The reaction RuCp2 → C10H9Ru* + H* (by C-H scission; RuCp2 = bis(cyclopentadienyl)ruthenium) at a full inhibitor layer of acetylacetone (enol) (bound by Hacac → C5H7O2* + ½ H2; 2.7 per nm²), less one molecule per cell, on clean Cu(111) surface (in-plane cell area 1.48 nm²) was studied in r2SCAN+rVV10 (remark: the inhibitors move aside, over an unknown barrier), where its Bader charge of the reacting Cu atom at the transition state equals 0.18 e, its Bader charge of the reacting C atom at the transition state equals -0.28 e and its Bader charge of the reacting H atom at the transition state equals -0.07 e.